[r2SCAN+rVV10] Si(100)-2×1 saturated with one OH and one H per dimer (OH groups aligned on one side of the row), band of the Hf-O stretch of O bonded to Hf and Si (mixed with the motion of the slab's own bonds; one mode per cell) at the reacting site after the step O-H* + Hf(NEtMe)4 → O-Hf(NEtMe)3* + HNEtMe, 1.2 nm² per periodic cell (remark: the product may have lower forms): bond length averaged over the stretching bonds = 1.961 Å, axial component of the bond's Cartesian interatomic force constant = 19.3 eV/Å², relative contribution of the named vibration to the band = 42 %
[DFT-PBEsol] α-cristobalite SiO2(101) surface with 4.9 single silanol groups per nm², band of the antisymmetric Mo-Cl stretch of Cl bonded to Mo (one mode per cell) at the reacting site before the step O-MoCl4* + H2O → O-MoCl3(OH)* + HCl (earlier: MoCl5 binds at O-H and loses Cl as HCl), 1.6 nm² per periodic cell: bond length averaged over the stretching bonds = 2.236 Å
[DFT-PBEsol] clean monoclinic HfO2(-111) surface, band of the antisymmetric C-H stretch of CH3 bonded to N (the higher in wavenumber of 2 such; one mode per cell) at the reacting site after the step SiMe3(NMe2) → SiMe3* + NMe2*, 1.3 nm² per periodic cell (remark: the product may have lower forms): bond length averaged over the stretching bonds = 1.105 Å
[DFT-PBEsol] β-Si3N4(0001) with 6.0 NH2 and 6.0 NH per nm², band of the C-H stretch of CH3 bonded to N (the lower in wavenumber of 2 such; 2 modes per cell) at the reacting site after the step N-H* + SiMe2(NMe2)2 → N-SiMe2(NMe2)* + HNMe2, 1.5 nm² cell (remark: the product may have lower forms): bond length averaged over the stretching bonds = 1.114 Å
[DFT-PBEsol] Ge(100)-(2×1), with one OH and one H on each dimer, and every OH on the same side of the row, band of the Hf-N stretch of N bonded to two C and Hf (mixed with the rock of CH3 bonded to N; skeletal bend at N bonded to two C and Hf; the 2nd highest in wavenumber of 3 such; one mode per cell) at the reacting site after the step O-H* + Hf(NEtMe)4 → O-Hf(NEtMe)3* + HNEtMe, 1.3 nm² cell (remark: the product may have lower forms): bond length averaged over the stretching bonds = 2.048 Å
[rev-vdW-DF2] GaN(0001) slab with its topmost Ga atoms present as 75% Ga–OH and 25% Ga–H2O, band of the O-H stretch of hydrogen-bonded OH2 bonded to Ga (the 5th highest in wavenumber of 5 such; one mode per cell), 1.0 nm² per periodic cell (remark: the slab has an unscreened polarization field): bond length averaged over the stretching bonds = 1.038 Å
[r2SCAN+rVV10] mixed adlayer of H2S, SH and H on sphalerite-structure ZnS(110), formed by adsorbing one molecule per top-layer Zn and dissociating a third of the molecules, band of the S-H stretch of SH2 bonded to Zn (the 4th highest in wavenumber of 6 such; one mode per cell), 1.2 nm² per periodic cell: bond length averaged over the stretching bonds = 1.371 Å, axial component of the bond's Cartesian interatomic force constant = 19.7 eV/Å²
[HSE06-D3(BJ)] AlN(10-10) with NH2 and H coadsorbed one per site on all first-layer Al and N atoms respectively, band of the antisymmetric N-H stretch of weakly hydrogen-bonded NH2 bonded to Al (6 modes per cell) at the reacting site before the step N-H* + HfCl4 → N-HfCl3* + HCl, 0.9 nm² per periodic cell: bond length averaged over the stretching bonds = 1.011 Å
[r2SCAN+rVV10] amorphous InGaZnO4 with 6.9 OH/nm², band of the O-H stretch of OH bonded to two Zn (the lower in wavenumber of 2 such; one mode per cell), 1.2 nm² per periodic cell (remark: one small patch, and a learned potential made the glass): bond length averaged over the stretching bonds = 0.965 Å, axial component of the bond's Cartesian interatomic force constant = 48.8 eV/Å²
[DFT-PBEsol] hydroxylated α-Al2O3(0001) surface with 15.3 bridging OH groups per nm², band of the O-H stretch of weakly hydrogen-bonded OH bonded to two Al (2 modes per cell) at the reacting site after the step O-H* + SiCl4 → O-SiCl3* + HCl, 1.4 nm² per periodic cell (remark: the product may have lower forms): bond length averaged over the stretching bonds = 0.972 Å
[r2SCAN+rVV10] hydroxylated wurtzite ZnO(0001) slab carrying 5.6 bridging OH groups per square nanometer, band of the antisymmetric Mo-O stretch of O bonded to Mo and Zn (one mode per cell) at the reacting site after the step O-H* + MoO2Cl2 → O-MoO2Cl* + HCl, 1.1 nm² per periodic cell (remark: the slab has an unscreened polarization field; the product may have lower forms): bond length averaged over the stretching bonds = 1.784 Å, axial component of the bond's Cartesian interatomic force constant = 31.2 eV/Å²